{"compound": "InSbS4", "space_group": "P2/m", "system": "-1.5% uniaxial strain along [010]", "method": "r2SCAN+D3(BJ)", "energy relative to the unstrained structure [meV atom⁻¹]": 1.940, "uniaxial tensile stress (negative in compression) [GPa]": -1.829}
{"compound": "Ca5NbO6", "space_group": "C2/m, monoclinic", "system": "under uniaxial strain of +2.4% in the [100] direction", "method": "HSE06", "energy relative to the unstrained structure [meV atom⁻¹]": 4.698, "uniaxial tensile stress (negative in compression) [GPa]": 4.787}
{"compound": "KCdSbCl6", "space_group": "P312, trigonal", "system": "(0001) plane strained biaxially by -2%", "method": "optPBE-vdW", "energy relative to the unstrained structure [meV atom⁻¹]": 3.062, "mean in-plane normal stress in the tension-positive convention [GPa]": -0.709}
{"compound": "AgHg2InS4", "space_group": "I-42m", "system": "+2% uniaxial strain along [001]", "method": "PBEsol", "energy relative to the unstrained structure [meV atom⁻¹]": 0.784, "uniaxial tensile stress (negative in compression) [GPa]": 0.518}
{"compound": "InGaSTe2", "space_group": "Cc", "system": "-1.5% biaxial strain in the (001) plane", "method": "r2SCAN+D3(BJ)-ATM", "energy relative to the unstrained structure [meV atom⁻¹]": 2.905, "mean in-plane normal stress in the tension-positive convention [GPa]": -1.053}
{"compound": "Na2MgZrSe4", "space_group": "P2/m, monoclinic", "system": "(010) plane strained biaxially by +0.5%", "method": "PBEsol", "energy relative to the unstrained structure [meV atom⁻¹]": 0.309, "mean in-plane normal stress in the tension-positive convention [GPa]": 0.433}
{"compound": "Pd2In3", "space_group": "P-3m1, trigonal", "system": "under uniaxial strain of -2% in the [11-20] direction", "method": "PBEsol", "remark": "doubtful", "energy relative to the unstrained structure [meV atom⁻¹]": 2.281}
{"compound": "hexagonal La2O3", "space_group": "P-3m1", "system": "+1.5% uniaxial strain along [11-20]", "method": "PET-OMAD-S (machine-learned potential)", "remark": "doubtful: it relaxed to a cell whose proportions differ from the given one's by over 8%", "energy relative to the unstrained structure [meV atom⁻¹]": 2.864, "uniaxial tensile stress (negative in compression) [GPa]": 3.238}